HSE06@PBE predicts that the (001) surface of alpha-cristobalite SiO2 (P41212) (8.6 Å film) has an electron affinity of 3.71 eV. Experimentally, SiO2 (amorphous) has an electron affinity of 0.9 eV (298 K).
DFT (LDA) predicts that the (001) surface of jervisite (NaScSi₂O₆) (5.1 Å slab) has an electron affinity of 3.60 eV.
HSEsol predicts that the (100) surface of In2TeS (Pmn21) (4.3 Å film) has an electron affinity of 4.29 eV.
LAK predicts that a two-dimensional crystal of Sn₂Ge₂Se₅S₃ (remark: doubtful) has an electron affinity of 5.48 eV.
DFT (LDA) predicts that an orthorhombic InGaPAs(100) slab (Pmn2₁) (4.1 Å slab) has an electron affinity of 3.83 eV.
HSE06@PBE predicts that a corundum-type In₂O₃(101̄1) slab (9.2 Å slab) has an electron affinity of 5.77 eV. When In2O3 (Ia-3) is measured, the electron affinity is 4.45 eV.
PW91 predicts that a rhombohedral Al₂PSb(112̄0) slab (R3m) (4.1 Å slab) has an electron affinity of 3.52 eV.
DFT-PBEsol predicts that an orthorhombic BaSbBr(010) slab (Fdd2) (10.2 Å slab) has an electron affinity of 3.16 eV.
WC predicts that a cubic CsKSnCl₆(110) slab (F4̄3m) (14.9 Å slab) has an electron affinity of 4.66 eV.
DFT (r2SCAN) gives a trigonal Cd₂Zn₂S₃Te(112̄0) slab (P3m1) (6.1 Å slab) an electron affinity of 3.51 eV.
LAK gives the (100) surface of HfZrSe4 (I-4m2) (7.9 Å film) (remark: doubtful: the cell's symmetry or starting geometry may have kept it from a lower structure) an electron affinity of 4.87 eV.
rev-vdW-DF2 predicts that a two-dimensional crystal of rhombohedral GeSb₂Se₂Te₂ (R3m) (layer number N = 1) (remark: doubtful) has an electron affinity of 4.69 eV.